Computed values

r2SCAN meta-GGA run on V6GeSi [Pm-3], (100) surface finished: surface energy = 2.4 J/m2
r2SCAN meta-GGA run on orthorhombic titanium beryllium nitride (Ti4BeN2) [No. 63], (131) surface plane finished: surface energy = 2.4 J/m2
r2SCAN meta-GGA run on Chevrel-phase YMo6S8 [R-3], (10-11) surface finished: surface energy = 0.6 J/m2
r2SCAN meta-GGA run on (211) tetragonal intermetallic Sc2Ni2Zn surface [No. 127], spin-unpolarized finished: surface energy = 1.4 J/m2
r2SCAN+rVV10 run on orthorhombic silver mercury gallium sulfide (AgHg2GaS4) [No. 31], (010) surface plane finished: surface energy = 0.3 J/m2
r2SCAN meta-GGA run on Gd7Ir2Se2 [Imm2], (010) surface finished: surface energy = 0.8 J/m2
r2SCAN meta-GGA run on V5Si3 [I4/mcm], (211) surface finished: surface energy = 2.6 J/m2
r2SCAN meta-GGA run on orthorhombic holmium sulfide (Ho3S4) [No. 65], (111) surface plane finished: surface energy = 0.8 J/m2
r2SCAN+rVV10 run on (110) orthorhombic ordered In0.5Ga0.5As0.5P0.5 surface [No. 24] finished: surface energy = 0.8 J/m2
DFT (PBEsol) run on orthorhombic tungsten molybdenum boride (WMoB) [No. 69], (131) surface plane finished: surface energy = 3.4 J/m2
r2SCAN meta-GGA run on (301) tetragonal K2ZnGeTe4 surface [No. 121] finished: surface energy = 0.3 J/m2
r2SCAN+rVV10 run on Nb6MoRu [R-3m], (01-12) surface finished: surface energy = 3.1 J/m2